- Na2SiO2(OH)2·4H2O in P-1, #2, H_i defect, in the growth that favours it most: r²SCAN+rVV10 with HSE06 band edges ΔHf (EF = E_VBM + Eg/2) 0.99 eV